Computed values

[LDA] trigonal B3NSb2 (space group P3m1, trigonal) (remark: doubtful: it includes the strain energy of another functional's geometry): formation energy from the elements = 0.69 eV atom⁻¹
[LDA] trigonal InSbNAs (space group P3m1, trigonal), at the lattice parameters of InGaNAs (remark: doubtful): Fermi-surface average of v_F = 6.065 10⁵ m/s
[PBEsol] orthorhombic ordered FeAs0.5Sb0.5 (space group Amm2, orthorhombic): electronic density of states near the Fermi level (within about 0.4 eV) = 0.960 states/eV per atom, spin polarisation near the Fermi level = -38.30 %, maximum local spin moment = 1.163 μB
[r2SCAN] tetragonal ZrAl (space group P4/mmm, tetragonal): bulk modulus K = 109 GPa
[PBEsol] tetragonal ZnSc2GeO6 (space group I4/m, tetragonal), at the lattice parameters of ZnGa2GeO6: effective mass of electrons = 2.02 m_e
[PBE] marcasite-type OsP2, uniaxial strain ε = +1.6% along [010]: first-shell Os bond distance (max.) = 2.400 Å, average Poisson strain = -0.253 %
[PBE] MoSeTe, sheet (remark: doubtful): effective mass of electrons = 0.65 m_e
[GFN1-xTB (tight binding)] rhombohedral GaB4N5 (space group R3m, rhombohedral), +2% isotropic strain within the (10-10) plane (remark: doubtful: the gap is so narrow that the bands may be inverted): hole effective mass m_h* harmonically averaged over directions = 2.893 m_e
[HSE06@PBE] rhombohedral ordered Sn0.5Ge0.25Si0.25O2 (space group R3m, rhombohedral): computed direct band gap = 4.402 eV
[PBEsol] Pb4Sn2Nb2O13 (space group Imm2): density ρ = 8.132 g/cm³, average nearest-neighbor distance = 2.068 Å, lattice constant a = 7.453 Å, lattice parameter b = 7.528 Å, length of lattice vector c = 10.63 Å, average distance from the Nb site to its 5 nearest neighbors = 1.972 Å
[PBE] CrMnSe2 (space group P-3m1) (remark: not the ground state): lattice constant a = 3.801 Å, length of lattice vector c = 5.902 Å, density ρ = 5.955 g/cm³, average nearest-neighbor distance = 2.630 Å, distance from chromium to the closest atom in its first coordination shell = 2.615 Å, first-shell Cr bond distance (max.) = 2.951 Å
[r2SCAN] cubic YPb3 (space group Pm-3m, cubic) (remark: doubtful): electronic density of states near the Fermi level (within about 0.2 eV) = 0.516 states/eV per atom
[rev-vdW-DF2] alpha-PbSnF4: computed direct band gap = 3.432 eV; vs experiment: PbSnF4 (fluorite, Fm-3m): band gap = 3.5 eV (quenched to room temperature)
[PBEsol] monoclinic TaW5Mo2 (space group Pm, monoclinic), +1% isotropic strain within the (010) plane: computed band gap = 0.00 eV
[PBE] AsSbSTe2, sheet, +1% biaxial strain in its plane: total energy per atom referenced to zero strain = 1.743 meV atom⁻¹, average in-plane stress (tensile positive) = 0.927 N/m
[r²SCAN+rVV10] monoclinic Co3NiSi8 (space group C2/m, monoclinic), under uniaxial strain of -3.6% in the [001] direction, other dimensions fixed: electronic density of states near the Fermi level (within about 0.4 eV) = 0.238 states/eV per atom, total energy per atom referenced to zero strain = 17.17 meV atom⁻¹, uniaxial stress (+ tensile, − compressive) = -12.85 GPa
[PBEsol] rhombohedral ordered In0.5Ga0.5AlO3 (space group R3, rhombohedral), -0.75% isotropic strain within the (0001) plane (remark: doubtful): hole effective mass m_h* harmonically averaged over directions = 1.786 m_e
[WC] trigonal Sn5C3Ge2 (space group P3m1, trigonal): formation energy from the elements = 0.68 eV atom⁻¹
[SevenNet-l3i5 (machine-learned potential)] trigonal ZnMn2Te3 (space group P-3m1, trigonal) (remark: doubtful: it relaxed to a cell whose proportions differ from the given one's by over 8%): mean atomic volume = 23.6 Å³ per atom
[MACE-MPA-0 (machine-learned potential)] TaSiC2 (space group P63mc): lowest optical phonon frequency at Γ (imaginary shown as negative) = 57.49 cm^-1
[PBE+SOC] ordered W0.5Mo0.5S2, sheet, in-plane uniaxial ε = +1%, ⊥ shortest lattice translation: work function φ = 5.66 eV
[r2SCAN] tetragonal MgFeO2 (space group P4/mmm, tetragonal): net magnetization = 0.85 μB/atom
[MACE-MPA-0+D3(BJ) (machine-learned potential)] cubic BaPbZr2O6 (space group Fm-3m, cubic): lowest optical phonon frequency at Γ (imaginary shown as negative) = -142.1 cm^-1
[PET-OMat-S (machine-learned potential)] cubic VCo2Pb (space group Fm-3m, cubic): polycrystalline shear modulus in the Voigt-Reuss-Hill approximation = 33.80 GPa, VRH Young's modulus = 94.01 GPa, C11 = 163.3 GPa, C12 = 133.3 GPa, C44 = 57.70 GPa, Poisson's ratio (Voigt–Reuss–Hill average) = 0.391